{"formula": "Cu₂CrSe₄", "sg": "I4̄2m", "case": "freestanding sheet, 1 ML", "xc": "rVV10", "remark": "doubtful: the gap is so narrow that the bands may be crossed or inverted", "calculated band gap [eV]": 0.13}
{"formula": "FrLuSe₂ (112̄0)", "sg": "R3̄m", "case": "4.1 Å thick", "xc": "HSE06", "IP [eV]": 5.36}
{"formula": "Ra₂SrPo₃", "sg": "P3̄m1", "xc": "PET-MAD-S 1.6 (machine-learned potential)", "bulk modulus B0 [GPa]": 31}
{"formula": "Ti₂TaC₂N", "sg": "P3̄m1", "xc": "MACE-MPA-0 (machine-learned potential)", "remark": "without LO-TO splitting", "highest-frequency Γ mode without LO–TO splitting [1/cm]": 670}
{"formula": "Sc5Ru4In", "sg": "P4/mmm", "case": "(110) surface, 9.1 Å film", "xc": "PBEsol", "electron work function [eV]": 4.07}
{"formula": "Pd₃ZnIn₂ (101)", "sg": "P4/mmm", "case": "6.0 Å thick", "xc": "r2SCAN", "surface energy γ [J/m²]": 1.29}
{"formula": "Cs₂Rb₂AgAuP₂", "sg": "C2", "xc": "BLYP", "calculated band gap [eV]": 0.94}
{"formula": "Al₃BP₂As₂", "sg": "R3m", "case": "neutral B vacancy, 32-atom simulation cell", "xc": "HSE06", "calculated max. energy gap near EF [eV]": 0.395, "calculated energy separation between the highest filled and lowest empty states [eV]": 0.000}
{"formula": "Zr₅N₅O₂", "sg": "C2/m", "case": "neutral native N interstitial, 36 atoms per supercell, pure elements as reference", "xc": "MACE-MPA-0 (machine-learned potential)", "ΔEf [eV]": 2.46}
{"formula": "Mg₃HgSe₄", "sg": "P4̄3m", "xc": "mBEEF", "orientationally averaged effective hole mass (harmonic average) [m_e]": 0.464}
{"formula": "Pb3Zr2TiO9", "sg": "Cm", "case": "Bi substituting for Zr, 1 in 6", "xc": "PBEsol", "net μ_spin per cell [μB]": 1, "maximum site-projected spin moment [μB]": 0.159}
{"formula": "In₅PAs₂Sb₂ (100)", "sg": "Imm2", "case": "8.8 Å thick", "xc": "HSE06", "calculated minimum direct band gap [eV]": 1.468}